Compound  Case  Theory  Remark  Result
bare W(110)  NH3 adsorbed on a full inhibitor layer of aniline (bound by aniline → C6H6N* + ½ H2; 2.0 per nm²), 1.48 nm² cell, gas at 10 Pa  transition-state theory on rev-vdW-DF2//r2SCAN+rVV10  r2SCAN+rVV10 missed its lab check on layers' densities and losses; the reference surface relaxed to a lower form  log10 of the equilibrium fractional coverage by the intact molecule, ignoring reactions (250 °C) -6.2
clean (110)-oriented InP surface  C atom (bonded to 3 H and C) of intact adsorbed EtSH, adsorbate coverage of 0.68 per nm²  HSE06 ΔSCF on r2SCAN+rVV10 geometries  not checked against measurements  core-level C 1s binding-energy shift (relative to C bonded to 3 H and C in gaseous EtSH) -0.64 eV